First-principles data

Crystal	Space group	Method	Result
PtAu	R3̄m	r²SCAN	field gradient Vzz (Pt) -7.69 ×10²¹ V/m²; field gradient's asymmetry (Pt) 0.00; field gradient Vzz (Au) -2.97 ×10²¹ V/m²; field gradient's asymmetry (Au) 0.00; quadrupole coupling size (Au) 39.3 MHz; highest NQR line (Au) 19.6 MHz
Hf₂Pd₃Hg	P4mm	r²SCAN	field gradient Vzz (Hg) -15.1 ×10²¹ V/m²; field gradient's asymmetry (Hg) 0.00; quadrupole coupling size (Hg) 142 MHz; highest NQR line (Hg) 70.8 MHz